First-principles data

reaction TiBr4* + Si* → TiBr3* + SiBr* on Si/Ti-terminated C54-TiSi2(131) (axes a < b < c) / optB88-vdW//rev-vdW-DF2 (remark: the same calculation in rev-vdW-DF2 missed its lab check) / activation barrier with respect to the separately adsorbed reactants: 1.05 eV
Mo(OH)* + H* → Mo* + H2O* on the silicon-terminated (110) surface of Mo3Si / rev-vdW-DF2 (remark: this method missed its lab check; the saddle is only one stage's, and another may be higher; DFT didn't follow the whole path) / activation barrier with respect to the separately adsorbed reactants: 1.78 eV